Simulation summary

When a RbC2N7O6(0 1 0) slab (P-1, #2) (O termination above O and N) is calculated with DFT-r2SCAN, the γ_surf is 0.08 J m⁻².
We ran r²SCAN+rVV10 on a La6As5Te(1 0 -1) slab (C2/m, #12) (La termination above La4As5Te) and found that its γ_surf is 0.75 J m⁻².
When a HfS3(1 3 0) slab (Cmcm, #63) (S termination above S (out of HfS), Hf (out of HfS), S and S) is calculated with r²SCAN+rVV10, the γ_surf is 0.41 J m⁻².
When a Ta2P(0 1 0) slab (Pnnm, #58) (Ta termination above TaP) is calculated with DFT-r2SCAN, the γ_surf is 2.44 J m⁻².
When an Ag2Cr2GeS6(0 0 1) slab (C2/m, #12) (half a layer of Ag termination above 3 S) is calculated with DFT-r2SCAN, the γ_surf is 0.54 J m⁻².
We ran DFT-r2SCAN on the (001) surface of Fe5B2 (Cmmm) (ending in half a plane of Fe over Fe2B2) and found that its γ_surf is 2.93 J m⁻².
When a BaCF(0 0 1) slab (C2/m, #12) (F termination above Ba) is calculated with DFT-r2SCAN, the γ_surf is 0.37 J m⁻².
When the (0001) surface of SrCa2V2O8 (R-3) (ending in Ca over 3 O) is calculated with DFT-r2SCAN, the γ_surf is 0.79 J m⁻².
We ran DFT-r2SCAN on a Sr3Al3Ge2SbO14(10-10) slab (P321, #150) (O termination above Sr) and found that its γ_surf is 1.13 J m⁻².
We ran DFT-r2SCAN on a MgVN2(1 1 1) slab (P2/c, #13) (MgVN2 termination above MgVN2) and found that its γ_surf is 1.08 J m⁻².
When the (10-10) surface of LaNiSb (P63/mmc) (ending in NiSb over 2 La) is calculated with DFT-r2SCAN, the γ_surf is 1.24 J m⁻².
When a Ruddlesden–Popper Sr3Ti2O7(0 0 1) slab (I4/mmm, #139) (O termination above Sr) is calculated with DFT-r2SCAN, the γ_surf is 0.73 J m⁻².